First-principles data

AlGa<sub>2</sub>N<sub>2</sub>P (space group Imm2) (-0.5% equibiaxial strain in (010)) was studied in GGA-PBEsol (remark: doubtful: the gap is so narrow that the bands may be crossed or inverted), where its computed energy band gap equals 0.1 eV. Ti5Co6Ni (space group Immm) (+2.25% shear strain between [010] and [100]) was studied in GGA-PBEsol, where its electronic density of states near the Fermi level (within about 0.4 eV) equals 0.807 states/eV per atom, its energy difference ΔE with respect to the unstrained lattice equals 1.372 meV atom⁻¹ and its shear stress equals 1.614 GPa. InKCl<sub>3</sub> (space group R-3) was studied in N12, where its bulk modulus B<sub>0</sub> equals 16 GPa. InNbO4 (space group P-1) was studied in BEEF-vdW, where its computed energy band gap equals 2.8 eV. Within r²SCAN+D3(BJ), TiSSe (space group Cm) (in the VSSe lattice) is found to have a mean NN distance of 2.422 Å and an average Ti-site bond length (6 nearest neighbors) of 2.455 Å. Within PET-OMAD-S (machine-learned potential), cubic double perovskite barium yttrium niobate (+1.6% equibiaxial strain in (001)) is found to have an energy difference ΔE with respect to the unstrained lattice of 7.140 meV atom⁻¹ and an average in-plane stress (tensile positive) of 4.639 GPa. Sn<sub>2</sub>PbMgSe<sub>4</sub> (space group P2/m) (applied [100]–[010] shear of +1.8%) was studied in MACE-MPA-0 (machine-learned potential), where its energy difference ΔE with respect to the unstrained lattice equals 0.558 meV atom⁻¹ and its shear stress equals 0.370 GPa. Ni<sub>6</sub>PtPd<sub>3</sub> (space group Pm) (Pm atomic arrangement with 18% mixed pairs) was studied in r²SCAN, where its net magnetic moment μ equals 0.6 μ_B/atom.